First-principles data

* m-phase HfO2 (P21/c) containing silicon at 6.25% and tin at 6.25% of all cations, unstressed, disorder represented by a single Hf28Si2Sn2O64 quasirandom cell: r2SCAN+rVV10 (remark: not checked against measurements) Hill-averaged bulk modulus 209 GPa, shear modulus (Voigt–Reuss–Hill average) 89 GPa
* monoclinic (P21/c) Hf0.5Zr0.5O2 with Gd on 6.25% of the cation sites, Ti on 3.12% of the cation sites and compensating vacancies on 1.56% of the O sites, stress-free, one quasi-random Zr15Hf14Gd2TiO63 cell: r2SCAN+rVV10 (remark: not checked against measurements) Hill-averaged bulk modulus 178 GPa, shear modulus (Voigt–Reuss–Hill average) 92 GPa
* P42/nmc-phase HfO2 whose cation sites are 6.25% Tb and whose O sites are 1.56% vacant, the vacancies compensating the dopant, unstressed, disorder represented by a single Hf30Tb2O63 quasirandom cell: r2SCAN+rVV10 (remark: not checked against measurements) Hill-averaged bulk modulus 201 GPa, shear modulus (Voigt–Reuss–Hill average) 57 GPa
* polar orthorhombic (Pca21) Hf0.5Zr0.5O2 with La on 3.12% of the cation sites and P on 3.12% of the cation sites, stress-free, one quasi-random Hf15Zr15LaPO64 cell: HSE (remark: not checked against measurements) Hill-averaged bulk modulus 191 GPa, shear modulus (Voigt–Reuss–Hill average) 96 GPa
* monoclinic ZrO2, space group P21/c, doped with holmium (12.5% of cation sites) and containing 3.12% compensating oxygen vacancies, unstressed, disorder represented by a single Zr28Ho4O62 quasirandom cell: r2SCAN+rVV10 (remark: not checked against measurements) Hill-averaged bulk modulus 180 GPa, shear modulus (Voigt–Reuss–Hill average) 85 GPa
* polar orthorhombic (Pca21) ZrO2 with Pr on 12.5% of the cation sites and compensating vacancies on 3.12% of the O sites, unstressed, disorder represented by a single Zr28Pr4O62 quasirandom cell: r²SCAN (remark: not checked against measurements; the polar phase is strongly distorted) Hill-averaged bulk modulus 186 GPa, shear modulus (Voigt–Reuss–Hill average) 81 GPa
* o-ZrO2 (Pca2_1) anion-codoped with N (1.56% of the anion sites) and Cl (1.56% of the anion sites), σ = 0, Zr32O62NCl supercell: GGA-PBEsol (remark: not checked against measurements) Hill-averaged bulk modulus 202 GPa, shear modulus (Voigt–Reuss–Hill average) 100 GPa
* o-HfO2 (Pca21) with 12.5 cation % La filled layer by layer into adjacent cation planes stacked along [001] and compensating vacancies at 3.12% of the O positions, σ = 0, Hf28La4O62 supercell: GGA-PBEsol (remark: not checked against measurements; the polar phase is strongly distorted) Hill-averaged bulk modulus 204 GPa, shear modulus (Voigt–Reuss–Hill average) 87 GPa
* HfO2 in the tetragonal P42/nmc structure with Y replacing 3.12% of the cations and F replacing 1.56% of the anions, unstressed, disorder represented by a single Hf31YO63F quasirandom cell: r2SCAN+rVV10 (remark: not checked against measurements) Hill-averaged bulk modulus 195 GPa, shear modulus (Voigt–Reuss–Hill average) 65 GPa
* o-ZrO2 (Pca2_1) anion-codoped with N (3.12% of the anion sites) and Cl (3.12% of the anion sites), σ = 0, Zr32O60N2Cl2 supercell: HSE (remark: not checked against measurements) Hill-averaged bulk modulus 193 GPa, shear modulus (Voigt–Reuss–Hill average) 102 GPa
* monoclinic Hf0.5Zr0.5O2, space group P21/c, doped with praseodymium (6.25% of cation sites) and containing 1.56% compensating oxygen vacancies, unstressed, disorder represented by a single Hf15Zr15Pr2O63 quasirandom cell: r2SCAN+rVV10 (remark: not checked against measurements) Hill-averaged bulk modulus 171 GPa, shear modulus (Voigt–Reuss–Hill average) 90 GPa
* polar orthorhombic (Pca21) ZrO2 with Eu on 12.5% of the cation sites and compensating vacancies on 3.12% of the O sites, unstressed, disorder represented by a single Zr28Eu4O62 quasirandom cell: LDA (remark: not checked against measurements; a more distorted form of the stress-free polar phase is lower) Hill-averaged bulk modulus 205 GPa, shear modulus (Voigt–Reuss–Hill average) 82 GPa